clean amorphous InGaZnO₄ surface, reaction WF6 → WF5* + F* (dissociative adsorption), 1.16 nm² supercell
functional: r2SCAN+rVV10
remark: not checked against measurements; a surface atom is also pulled from its site; one patch of a glass that a learned potential made
reaction energy from infinitely separated reactants to the product, best site found: -2.74 eV

SiO₂(101) (α-cristobalite, 4.9 single silanols/nm²), band of the Si-O stretch of OH bonded to Si (mixed with the bend of OH bonded to Si; motion of the slab's own bonds; 8 modes per cell) at the reacting site before the step O-H* + HfI4 → O-HfI3* + HI, cell area 1.6 nm²
functional: rev-vdW-DF2
remark: not checked against measurements
IR intensity per cell from the dynamic dipole normal to the surface: 530 km/mol

amorphous ternary oxide containing indium and gallium in a mole ratio of 1 to 5, In atom (bonded to 6 O at 2.08 to 2.28 Å), pristine, quenched model 7
functional: r2SCAN meta-GGA
remark: such values missed their lab check, which had only other elements; a learned potential made the glass
¹¹⁵In C_Q: 103 MHz
EFG asymmetry parameter η: 0.51

w-AlN, Y_{Al}–Zr_{Al} complex, charge +1, atom: Y with 5 N at 2.15 to 3.04 Å, part of the defect
functional: PBEsol ΔSCF on r2SCAN geometries
remark: such values missed their lab check, which had only other elements
Y 3d BE shift referenced to the yttrium-on-aluminum defect with charge 0: 0.55 eV

Ge(111), with one H on each top Ge atom, after adsorbing 3.2 HCl per nm², 1.25 nm² cell
functional: r2SCAN+rVV10
remark: a rebuilt layer, which a real surface needn't reach
q_Ge from Bader analysis before modification, averaged over surface Ge that will bond to 1 added Cl: 0.31 e
Q_Bader (mean, after modification) of surface Ge bonded to 1 added Cl: 0.56 e
mean d(Ge–Ge) of intact back bonds, pre-modification, surface Ge receiving 1 added Cl: 2.438 Å
mean d(Ge–Ge) of intact back bonds, post-modification, surface Ge with 1 added Cl: 2.431 Å

the gas-phase dissociative ionization e⁻ + Mg(NH2)(NHtBu) → Mg(NHtBu)⁺ (rearranged) + NH2 + 2 e⁻
functional: ωB97M-V//ωB97X-D3(BJ)
remark: not checked against measurements
thermochemical threshold Eth(0 K): 10.20 eV

decomposition of SiH₂I₂* to SiH₂I* + I* over Ni/Si-terminated NiSi(111) in the presence of preadsorbed atomic chlorine (6.9 atoms/nm²), surface cell area 1.16 nm²
functional: optB88-vdW//rev-vdW-DF2
remark: the same calculation in rev-vdW-DF2 missed its lab check on clean surfaces' barriers; it may split as it lands; the barrier may be too low, as DFT didn't follow the whole path
activation barrier relative to the adsorbed reactant: 1.41 eV

unmodified silver (111), ordered monolayer of the carboxylic acid C13H10O2 (R-COOH → RCOO* + ½ H2, R = biphenyl-4-yl), molecules packed at 3.47 per nm², 1 to a cell
functional: BEEF-vdW on rev-vdW-DF2 geometries
remark: this kind of calculation missed its lab check; such changes were mostly too negative
coating-induced work function change: -0.18 eV

hexafluoroacetylacetone (enol) adsorbed on Si(100)-(2×1), with one F on each dimer atom, coverage 0.85 per nm², reacted: 1 of its O on 1 Si, 1 of its C on 1 Si, inserted into a surface bond, and in the adsorbate 1 O-H bond opened and 1 O-H bond formed, and in the surface 1 Si-Si bond opened
functional: r2SCAN+rVV10
remark: not checked against measurements; other products may be lower
reactive adsorption energy from the gas (negative if exothermic): -1.59 eV

bare m-HfO₂(-111) surface, C atom (bonded to 3 H and C) of intact adsorbed Pt(MeCp)Me3, surface coverage 0.76 nm⁻²
functional: r2SCAN ΔSCF on r2SCAN+rVV10 geometries
remark: not checked against measurements
core-level C 1s binding-energy shift (relative to C bonded to 3 H and C in gaseous Pt(MeCp)Me3): -0.47 eV
initial-state part of the C 1s shift (relative to C bonded to 3 H and C in gaseous Pt(MeCp)Me3): 0.43 eV
final-state (screening) part of the C 1s shift (relative to C bonded to 3 H and C in gaseous Pt(MeCp)Me3): -0.90 eV

RuCp2 adsorbed on hydroxylated MgO(111), with 13.1 bridging OH per nm², not dissociated, surface concentration 1.09E14 cm-2
functional: r2SCAN+rVV10
shortest nonbonded C···H distance between adsorbate C and surface H: 2.46 Å

threefold-coordinated As with a dangling bond (bonded to one Al, one Ga and one In) near the interface of Al₂O₃ on As-terminated (001) In₀.₅Ga₀.₅As, 1.1 Å into the In0.5Ga0.5As from interface 1, the upper As-terminated (001) face of In0.5Ga0.5As against Al2O3, total charge 0, reaction: As• + H2 → As-H + H
functional: LC-ωPBE
remark: one path at one site in one model; not checked against measurements
reaction energy referenced to isolated reactants, with the products fully separated: 1.52 eV

bixbyite In₂O₃ [Ia-3], Mn_{In} defect, In(C2) site, +1 charge state, 3 unpaired electrons
functional: HSE06 hybrid DFT
radial distance R of the 2 nearest O atoms from Mn: 1.94 Å
stretching force constant between manganese and each of its 2 nearest oxygen atoms: 4.1 eV/Å²
Mn–O distance (3rd to 4th nearest O atoms): 1.99 Å
Mn–O bond-stretching force constant k (3rd–4th closest O atoms): 1.9 eV/Å²
interatomic distance r between Mn and its 5th–6th closest O atoms: 2.00 Å
Mn–O stretching force constant for the 5th to 6th nearest O atoms: 2.6 eV/Å²

bare m-ZrO₂(-111) surface, O atom (bonded to 2 O, and to Zr of the surface) of intact adsorbed O3, surface coverage 0.75 nm⁻²
functional: HSE06 ΔSCF on r2SCAN+rVV10 geometries
remark: not checked against measurements; less sure, as electrons probably drifted into a level that the hole pulls down
O 1s core-level shift relative to O bonded to 2 O in gas-phase O₃: -7.31 eV

β-Si₃N₄, Y_{Si} defect, in the q = -1 charge state
functional: r2SCAN + T-matrix
remark: not checked against measurements; the defect's scattering is probably a little low; a charged defect's resonance can depend on the cell's size; this method makes the pure crystal's conductivity far too high
ν_res, lowest resonant scattering frequency of phonons, sharp or broad, from phase shifts: 2.9 THz

bare Mo(110), surface Mo atom (bonded to H and 10 Mo; level with the adsorbate-free surface's top heavy atom) beside intact adsorbed Hf(OtBu)4, coverage 0.65 per nm²
functional: r2SCAN ΔSCF on r2SCAN+rVV10 geometries
remark: its lab check passed, but had no case like this
Mo 3d5/2 binding energy (referenced to the Fermi level, calibrated to one measured line): 227.66 eV
molybdenum 3d5/2 core-electron binding energy shift (ΔCEBE) from the same level in the substrate: -0.23 eV
Mo 3d5/2 XPS shift due to initial-state effects, measured from the substrate's own peak: -0.09 eV
screening component of the substrate-referenced molybdenum 3d5/2 binding-energy shift: -0.14 eV

reaction Ni(cyclo[CCHCHCHCH])(Cp)* → Ni(Cp)* + cyclo[CCHCHCHCH]* on Al/Ni-terminated NiAl(110)
functional: harmonic transition-state theory on r2SCAN+rVV10//rev-vdW-DF2
remark: the same calculation in rev-vdW-DF2 missed its lab check on barriers; an adsorbate's ring lies on the surface, and has nearly left its metal; the saddle has no imaginary mode on a rigid slab
200 °C forward rate constant, log10(k/s⁻¹): 7.0
300 °C forward rate constant, log10(k/s⁻¹): 8.0
400 °C forward rate constant, log10(k/s⁻¹): 8.7

gaseous Ru(NH2)(hfac)(CO)2, name: amidodicarbonyl(hexafluoroacetylacetonato)ruthenium
functional: binary-encounter-Bethe (BEB) theory on Hartree-Fock orbitals with an ωB97M-V threshold
remark: not checked against measurements
maximum total electron-impact ionization cross section: 26.4 Å²
E(σ_max) for electron-impact ionization: 104 eV

reaction Rh(C2H4)2(acac)* + O* → Rh(C2H4)2* + CH3C(O)2CHC(CH3)O* on Rh(111) precovered with 7.6 O per nm², 1.57 nm² cell, acac: acetylacetonate
functional: RPBE//rev-vdW-DF2
remark: the layer has a lower arrangement that the search missed; the barrier may be too high, as the path starts above the reactants' lowest state; the layer rearranges into a higher form than its reference, and a lower one may exist; the search may have missed a lower arrangement of the layer; the barrier may be too low, as DFT didn't follow the whole path; DFT didn't follow the whole path
barrier height from the separately adsorbed reactants: 2.87 eV

O_i near the interfaces of ZrO₂ with a SiO₂ interlayer on Si(001), defect 0.9 Å deep in amorphous SiO₂ from its interface (no. 1) with the top surface of (001)-oriented Si, bonding to 2 Si at net charge +1 and 2 Si at -2
functional: HSE06 hybrid DFT
remark: one site in one model; one charge is only metastable; its rebonding leaves an atom further out short of a bond; the defect moves or rebonds away from this site; not converged with the cell's size; its depth differs with its charge; this method missed its lab check; includes rebonding
ΔQ = (Σ mi ΔR_i²)^½ between charge states +1 and -2: 23.9 amu^½ Å

the reactant complex of the gas-phase protolysis HfCl3F + HF → HfCl2F2 + HCl, singlet
functional: ωB97X-D3(BJ)
relative entropy at 298 K and 1 bar (vs. separated reactants): -122.3 J/(mol K)
Hirshfeld group charge Q of the atoms originating from the first reactant: -0.13 e

bare wurtzite ZnO(10-10), ordered monolayer of the carboxylic acid C5H10O2 (R-COOH → RCOO* + H*, R = butyl, H* on a surface anion), molecules packed at 2.98 per nm², 1 to a cell
functional: rev-vdW-DF2
number of gauche defects in the tails: 0 per cell
average number of bonds formed with the substrate: 2 per molecule
mean O_ads–Zn_surf bond length: 2.01 Å

cubic diamond (C), Zn_{C} defect, charge -1, spin 1/2, about C3v symmetry, nucleus: Zn with 4 C at 1.78 to 1.85 Å, part of the defect, 1.85 Å from the atom with the most spin
functional: DD-PBE0 on HSE06 geometries
zinc-67 nuclear quadrupole coupling constant (NQCC): 86.1 MHz
integrated spin magnetization in the atom's Voronoi volume: 0.137 electrons

beta-Ga₂O₃, Si_{O} defect, 3-coordinated O site next to two Ga_tet, uncharged, Si off-site in the optimized geometry, [defect] = 1x10^20 cm^-3
functional: r2SCAN + T-matrix and Boltzmann transport
remark: this method missed its lab check; the longest shear waves are probably too slow
average rate of phonon scattering by defects at 1 THz: 0.46 ns⁻¹